Calculations on Te-site Se (site 1 of 2) in InSbTe2 [R3m] (1 in 14) with MS1 yield a substitution energy of -0.12 eV. With HSE06, we obtain for Al-site Pb (next to 6 Al, 2 Cu, 1 Mo and 3 W) in W3MoCu2Al10 [P4/mmm] (1 in 20) a substitution energy of 2.73 eV. With N12, we obtain for Se-site S in Y2CdSe4 [I41/amd] (1 in 16) (remark: doubtful: it includes the strain energy of another functional's geometry) a substitution energy of -0.27 eV. Calculations on Au substituting for Hg in MgHgZnS3 [C2] (1 in 5) with HSE06 (remark: doubtful: it includes the strain energy of another functional's geometry) yield a substitution energy of 1.57 eV. Calculations on Si-site P in Sc2SiTe [R-3m] (1 in 7) with PET-OMat-S (machine-learned potential) yield a substitution energy of -1.99 eV. Calculations on O-site Se in anatase TiO2 [I41/amd] (1 in 20) with r2SCAN yield a substitution energy of 5.40 eV. With PET-MAD-S 1.6 (machine-learned potential), we obtain for As-site Ga in Y4SbAsSe2 [P2/m] (1 in 4) a substitution energy of 2.02 eV. Calculations on Hg-site In (site 1 of 3) in Cd2Hg5Te7 [I-4m2] (1 in 10) with PET-MAD-S 1.6 (machine-learned potential) yield a substitution energy of -0.60 eV. With r2SCAN, we obtain for N-site Cl in CuBC4N4 [P-43m] (1 in 16) (remark: doubtful: it includes the strain energy of another functional's geometry) a substitution energy of 2.59 eV. With HSE06, we obtain for Bi-site Se in Bi4Ge3O12 [I-43d] (1 in 8) (remark: doubtful: it includes the strain energy of another functional's geometry) a substitution energy of 5.20 eV. Calculations on Zn substituting for Ag in PdAg3 [P63/mmc] (1 in 18) with HSE06 yield a substitution energy of -0.68 eV. With PET-OMat-S (machine-learned potential), we obtain for Se-site C (6-fold site) in Ti3Se4 [P63/m] (1 in 16) a substitution energy of 1.94 eV. With r²SCAN+rVV10, we obtain for W-site Ta in NbW3CN3 [P-6m2] (1 in 9) a substitution energy of -1.97 eV. Calculations on Lu substituting for In (10-fold site) in tetragonal InTe [I4/mcm] (1 in 16) with PET-MAD-S 1.6 (machine-learned potential) (remark: doubtful: the cell's symmetry or starting geometry may have kept it from a lower structure) yield a substitution energy of -1.45 eV. With LDA, we obtain for Al-site Ge (site 2 of 3) in InGaAl3N5 [Cm] (1 in 9) (remark: doubtful: it includes the strain energy of another functional's geometry) a substitution energy of 3.84 eV. Calculations on Sb-site Cd (site 3 of 3) in hexagonal Sb2Te (1 in 24) with rVV10 yield a substitution energy of 0.65 eV. Calculations on Sn-site Zn in TiCoSn [Pnma] (1 in 8) with HSE06 (remark: doubtful: it includes the strain energy of another functional's geometry) yield a substitution energy of 0.95 eV. Calculations on Zr-site Ta in ZrRu3C [Pm-3m] (1 in 8) with r2SCAN yield a substitution energy of 1.00 eV. Calculations on S-site P in MgAg2TiS4 [I-4] (1 in 16) with HSE06 yield a substitution energy of 2.54 eV. With PET-MAD-S 1.6 (machine-learned potential), we obtain for In-site Mg (site 2 of 4) in In4Ga3P3Sb4 [P1] (1 in 8) a substitution energy of 0.01 eV. Calculations on Al substituting for Si in CaZn2Si2 [I4/mmm] (1 in 10) with PBEsol yield a substitution energy of 0.10 eV. Calculations on Zn-site In in chalcopyrite ZnSiN2 (1 in 8) with MACE-MPA-0 (machine-learned potential) yield a substitution energy of 1.22 eV. With PBEsol, we obtain for Ga-site Pb in Au3Ag3Ga [P63/m] (1 in 4) a substitution energy of 0.75 eV. With PET-OMat-S+D3(BJ) (machine-learned potential), we obtain for N-site Se in AgBC4N4 [P-43m] (1 in 16) a substitution energy of 2.32 eV.